B2 MnRh
functional: AM05
D(E) averaged from about 0.2 eV below to about 0.2 eV above E$_F$: 0.799 states/eV per atom
average band velocity magnitude at E$_F$: 4.019 10⁵ m/s
degree of spin polarisation around E$_F$: 75.37 %
largest local magnetic moment (spin contribution): 3.358 μ_B
experiment: MnRh (tetragonal CuAu (L1_0) type, P4/mmm): ordered moment 2.3 μB (for Mn, 77 K, neutron diffraction)

ordered Sn$_{0.4}$Si$_{0.4}$Ge$_{0.2}$ in R3m
functional: PET-OMat-S (machine-learned potential)
lowest optical phonon frequency at Γ (imaginary shown as negative): 35.61 cm⁻¹

NbPtSi in P6$_3$mc
functional: r²SCAN+rVV10
D(E) averaged from about 0.2 eV below to about 0.2 eV above E$_F$: 0.645 states/eV per atom

CaCdAl$_8$O$_{14}$ in C2
functional: DFT (r2SCAN)
V/N: 12 Å3/atom